DFT results

According to r2SCAN meta-GGA, Sr2Al6O11 (space group Pnnm) has a bulk modulus B0 of 123 GPa.

According to r2SCAN meta-GGA, LaY2SnC (space group P4/mmm) has a bulk modulus B0 of 78 GPa.

At the r2SCAN meta-GGA level, Nb2Zn3Al3 (space group Pmmm) shows a bulk modulus B0 of 136 GPa.

At the r2SCAN+U level, Ba4Bi3FeO12 (space group Im-3m) shows a bulk modulus B0 of 129 GPa.